Simulation summary

We ran ωB97X-D3(BJ) on gaseous BeBr (name: beryllium monobromide) and found that its Be-Br distance is 1.973 Å.